Mg₂Zn₃CdSe₂Te₄ (C2, no. 5) was studied in DFT-LDA (remark: doubtful: it includes the strain energy of another functional's geometry), where its energy of mixing from MgZn2SeTe2 and MgCd2SeTe2 in the Imm2 structure equals 4.693 meV/atom.
MgZnCdSeTe₂ (C2, no. 5) was studied in N12-SX (remark: doubtful: it includes the strain energy of another functional's geometry), where its energy of mixing from MgZn2SeTe2 and MgCd2SeTe2 in the Imm2 structure equals 1.003 meV/atom.